Mo4SeS7 [Cm] by PBE+D3(BJ) → harmonic mean of the directional hole effective masses 0.740 m0